DFT results

Calculations on the boron–sodium complex (B_Si–Naᵢ) in alpha-quartz SiO₂ (charge +1, spin 1/2, about C1 symmetry, nucleus: Si with 4 O at 1.61 to 1.62 Å, 3.82 Å from the atom with the most spin) with r2SCAN on HSE06 geometries (remark: not fully relaxed) yield a net spin within the atom's Voronoi cell of 0.001 electrons.